r2SCAN meta-GGA gives GeIrTe (P21/c) an average Ge vibrational frequency ωav of 202 cm⁻¹, an average Ir vibrational frequency ωav of 146 cm⁻¹ and an average Te vibrational frequency ωav of 154 cm⁻¹.
r²SCAN+U predicts that Sm2MnTiO6 (P21/c) has an average Sm vibrational frequency ωav of 132 cm⁻¹, an average Mn vibrational frequency ωav of 208 cm⁻¹, an average Ti vibrational frequency ωav of 317 cm⁻¹ and an average O vibrational frequency ωav of 402 cm⁻¹.
r2SCAN meta-GGA gives inverse spinel copper(II) gallate (Imma) an average Cu vibrational frequency ωav of 222 cm⁻¹, an average Ga vibrational frequency ωav of 238 cm⁻¹ and an average O vibrational frequency ωav of 470 cm⁻¹.
r²SCAN+U gives double perovskite Ca2NiWO6 an average Ca vibrational frequency ωav of 212 cm⁻¹, an average Ni vibrational frequency ωav of 220 cm⁻¹, an average W vibrational frequency ωav of 195 cm⁻¹ and an average O vibrational frequency ωav of 440 cm⁻¹.
r²SCAN+rVV10 predicts that Cu(NH3)2Br (C2/c) has an average Cu vibrational frequency ωav of 138 cm⁻¹, an average N vibrational frequency ωav of 584 cm⁻¹, an average H vibrational frequency ωav of 1704 cm⁻¹ and an average Br vibrational frequency ωav of 72 cm⁻¹.
r²SCAN+rVV10 gives HgZnTe2 (I-42d) an average Hg vibrational frequency ωav of 60 cm⁻¹, an average Zn vibrational frequency ωav of 137 cm⁻¹ and an average Te vibrational frequency ωav of 114 cm⁻¹.
r²SCAN+rVV10 gives silver gallium telluride (R3m) an average Ag vibrational frequency ωav of 89 cm⁻¹, an average Ga vibrational frequency ωav of 138 cm⁻¹ and an average Te vibrational frequency ωav of 106 cm⁻¹.
r2SCAN meta-GGA gives Cu3GeO2(PO4)2 (P21/m) an average Cu vibrational frequency ωav of 196 cm⁻¹, an average Ge vibrational frequency ωav of 299 cm⁻¹, an average P vibrational frequency ωav of 637 cm⁻¹ and an average O vibrational frequency ωav of 509 cm⁻¹.
r²SCAN+rVV10 gives chalcopyrite silver indium selenide (I-42d) an average Ag vibrational frequency ωav of 73 cm⁻¹, an average In vibrational frequency ωav of 122 cm⁻¹ and an average Se vibrational frequency ωav of 148 cm⁻¹.
r2SCAN meta-GGA predicts that CaAsP (Pm) has an average Ca vibrational frequency ωav of 174 cm⁻¹, an average As vibrational frequency ωav of 150 cm⁻¹ and an average P vibrational frequency ωav of 241 cm⁻¹.
r²SCAN+rVV10 predicts that SnSe3 (P21/m) has an average phonon wavenumber of 114 cm⁻¹, a ΘD from the first moment of the phonon DOS of 218 K, a width of the widest forbidden frequency range between phonon bands of 154 cm⁻¹, a phonon zero-point energy EZP of 21.1 meV per atom and a specific heat at constant volume at 298 K of 0.271 J/(g K).
r²SCAN+rVV10 gives Ba2SiSe2S2 (P21/m) an average Ba vibrational frequency ωav of 79 cm⁻¹, an average Si vibrational frequency ωav of 386 cm⁻¹, an average Se vibrational frequency ωav of 137 cm⁻¹ and an average S vibrational frequency ωav of 208 cm⁻¹.